formula  symmetry  system  theory  remark  result
HfCp2Cl2 adsorbed on amorphous HfO2 with 6.7 OH per nm²  -  molecular adsorption, coverage 0.84 nm⁻²  r2SCAN+rVV10  not checked against measurements; one small patch, and a learned potential made the glass  adsorption energy (negative if bound) -1.34 eV
Nb at the Σ7 (21-30)[0001] symmetric tilt grain boundary in hcp Ru  -  substituting for Ru 2.3 Å from the boundary plane, one solute atom per 0.61 nm²  r²SCAN  this method missed its lab check  segregation energy from a substitutional site in bulk Ru (negative if bound) -0.49 eV
zinc-blende AlAs  -  I_As center  G0W0@r2SCAN + r2SCAN relaxation energies  a charge may not be stable; not converged with the cell's size; not checked against measurements  transition level above valence band (+2/+1) 1.81 eV; transition level above valence band (+1/0) 1.91 eV
process CH₃(g) + e⁻ → CH₂(g) + H⁺(g) + 2e⁻  -  -  ωB97M-V//ωB97X-D3(BJ)  not checked against measurements  thermochemical threshold energy at 0 K 18.16 eV
gas-phase dissociative electron attachment e⁻ + WO2(OMe) → WO(OMe)⁻ + O  -  -  ωB97M-V//ωB97X-D3(BJ)  not checked against measurements; a ground state's spin is unsure  thermochemical threshold energy at 0 K 5.62 eV
Cl-terminated Si(100)-(2×1) (one Cl per dimer atom)  -  one impact of a neutral 50 eV Ar atom, incident at 55° from the normal, on a line that passes 1.76 Å from Cl 1.9 Å above the top and 0.50 Å from Cl 1.9 Å above the top, slab at 0 K, at the moment of the greatest force on the projectile  RPBE on r2SCAN geometries  not checked against measurements; one trajectory, not a mean  potential energy (relative to the slab at rest and the projectile far away) 21.77 eV
TiOsSi  Ima2  DFT-r2SCAN optimised structure, c_0 < a_0 < b_0  LAK  -  mean Fermi velocity 3.03 ×10⁵ m/s
Al(CH₃)₃F* + IrF₅* -> Al(CH₃)₂F* + Ir(CH₃)F₅* on Al/Ir-terminated IrAl (110)  -  -  rev-vdW-DF2  this method missed its lab check; probably too high; only an estimate, as no saddle converged  activation barrier from the separately adsorbed reactants 1.72 eV
process CrBr₂(g) + e⁻ → CrBr(g) + Br⁺(g) + 2e⁻  -  -  PBE0-D3(BJ)//ωB97X-D3(BJ)  not checked against measurements  thermochemical threshold energy at 0 K 14.89 eV
face-centered cubic Ir  -  V_Ir-mediated Sn_Ir diffusion, path: the lowest for long-range travel  r²SCAN  the same calculation in PBEsol missed its lab check  migration volume (positive if pressure raises the barrier) 3.4 Å³; slope of the migration barrier with tensile biaxial strain in the (111) plane (minimum over orientations) -158 meV/%; slope of the migration barrier with tensile biaxial strain in the (111) plane (maximum over orientations) -92 meV/%; slope of the migration barrier with tensile strain under uniaxial stress along [100] (minimum over orientations) -176 meV/%; slope of the migration barrier with tensile strain under uniaxial stress along [100] (maximum over orientations) 35 meV/%
a-InZnO (In:Zn = 2:1)  -  Zn atom (bonded to 4 O at 1.88 to 2.08 Å), quenched structure 2, no defects  LAK on r2SCAN geometries  such values missed their lab check; a learned potential made the glass  quadrupole coupling C_Q of ⁶⁷Zn 32.6 MHz
MoO₂I₂* + Si* -> MoO₂I* + SiI* on Mo (321)  -  -  rev-vdW-DF2  this method puts whole depositions too far uphill  reaction energy (each species adsorbed separately) 2.08 eV
monoclinic HfO₂, space group P21/c, with Si substituted on 6.25% of the cation sublattice  -  ε_xx = ε_yy = +1% referred to the polar phase's (001) plane, this phase's own lowest-energy orientation, one SQS realization, Hf₃₀Si₂O₆₄  r2SCAN+rVV10  -  mean Bader charge of Si 3.29 e; mean Bader charge of Hf 2.72 e; mean Bader charge of O -1.38 e
hydroxylated α-Al2O3(0001), with 15.3 bridging OH per nm²  -  F atom (in F4HMoO; bonded to Mo; accepting an H bond from O; one of 3 alike) of the adsorbed product of the step O-MoF5* + H2O → O-MoF4(OH)* + HF (earlier: MoF6 binds at O-H and loses F as HF), coverage 0.73 per nm²  PBEsol ΔSCF on r2SCAN+rVV10 geometries  not checked against measurements; the product may have lower forms; less sure, as electrons probably drifted into a level that the hole pulls down  core-level F 1s binding-energy shift (relative to F bonded to Mo in gaseous MoF6) -3.63 eV
gas-phase reaction SnH3(nPr) → SnH4 + propene  -  -  transition-state theory on r2SCAN-D4//PBE0-D3(BJ)  not checked against measurements  log10 of the high-pressure rate constant in s⁻¹ (200 °C) -20.9; log10 of the high-pressure rate constant in s⁻¹ (300 °C) -14.9; log10 of the high-pressure rate constant in s⁻¹ (400 °C) -10.6
the aqueous equilibrium [Hf(OH)5(H2O)]⁻ ⇌ [Hf(OH)6]²⁻ + H⁺  -  -  ωB97M-V/SMD//B3LYP-D4 with no outer waters and a literature proton hydration energy  this method missed its lab check; the method's mean absolute error on like measurements is 4.1 log units  pKa at 25 °C 12.3; standard Gibbs energy of reaction at 25 °C 70.3 kJ/mol
amorphous In-Zn oxide (In:Zn = 1:3)  -  O atom (bonded to 1 In and 4 Zn; 2.91 Å from the defect) at an O vacancy holding one H (charge -1; as H on metal; the missing O was bonded to 1 In and 3 Zn; nearest metals Zn at 2.0 Å, Zn at 2.1 Å, Zn at 2.4 Å, In at 2.5 Å and Zn at 3.1 Å)  LAK on r2SCAN geometries  such values missed their lab check; a learned potential made the glass; it may ionize in a larger cell; metals trap two of the electrons, and in HSE06 such forms are almost never as stable as charge +1; includes a lasting rearrangement of the glass  quadrupole coupling C_Q of ¹⁷O 1.70 MHz
Si + Lu system (two neutral atoms in free space)  -  lowest-energy electronic solution found, vs. two non-interacting atoms  scalar-relativistic r2SCAN  not checked against measurements  interaction energy (2 Å apart) -0.401 eV; interaction energy (2.2 Å apart) -1.857 eV
amorphous In-Ga-Zn oxide (In:Ga:Zn = 1:3:2)  -  Zn atom (bonded to 4 O; 3.53 Å from the defect) at interstitial H (charge -1; as H on metal; nearest metals Ga at 1.5 Å, Zn at 2.6 Å, Ga at 3.0 Å, Ga at 3.0 Å and Ga at 3.1 Å)  HSE06 on r2SCAN geometries  such values missed their lab check; a learned potential made the glass; usually not the lowest form at this charge  quadrupole coupling C_Q of ⁶⁷Zn 22.0 MHz
ScAl₇N₈  Cm  As_N center, chemically ordered alloy, 2a site, 4 Al neighbors, mean bond length 1.94 Å  r2SCAN with HSE06 band edges  a further charge may be stable; the carriers may be the host's own; a charge may not be stable  highest stable charge 6 e
N on O's site in a stack of amorphous Al2O3 between TiN(001) electrodes with 5.2 more O per nm²  -  9.0 Å from the electrode's outer plane at interface 1, in the amorphous Al2O3, at a site bonded to 3 Al, 8.6×10¹³ per cm²  LAK  one site in one model; not checked against measurements  formation energy at the electrode's Fermi level (against N2 molecules and O2 molecules) 5.05 eV
gas-phase dissociative electron attachment e⁻ + BMe2(O2CH) → BMe(O2CH) + CH3⁻  -  -  ωB97M-V//ωB97X-D3(BJ)  not checked against measurements  thermochemical threshold energy at 0 K 3.41 eV
clean m-ZrO₂(1̄11)  -  Cl atom (in ClMoO2; bonded to Mo) of the adsorbed product of the step MoO2Cl2 → MoO2Cl* + Cl*, adsorbed at an areal density of 0.75/nm²  r2SCAN on r2SCAN+rVV10 geometries  the product may have lower forms  Bader charge of Cl (ground state) -0.46 e; Bader charge of Cl (with the core hole, counting its charge) 0.14 e; adsorbate's gain of Bader electrons with the core hole (which overstates the charge transfer) 0.33
substitutional S on the Ni site at the NiAl(110)/Ru(0001) coincidence interface  -  on the Ni site 1.1 Å from the interface, 1 solute atom per 0.93 nm², 8:15 surface cell match, 30° rotation, Ru strained by -0.2% and -2.2%  r²SCAN  not checked against measurements; an idealized interface, with no sites tried inside the Ru  segregation energy from a substitutional site in bulk NiAl (negative if bound) -1.72 eV